Simulation summary

[DFT (r2SCAN)] AlIn3PAs3 (Cm): theoretical electronic band gap = 0.0 eV
[HISS] monoclinic SnHgPb₂Se₄ (P2/m): theoretical electronic band gap = 0.0 eV
[HSE12s] GeSi2 (I41/amd): theoretical electronic band gap = 1.0 eV
[DFT (r2SCAN)] rhombohedral ordered Zn₀.₅Hg₀.₅TiO₃ (R3), -1.2% uniaxial strain along [0001]: theoretical electronic band gap = 2.9 eV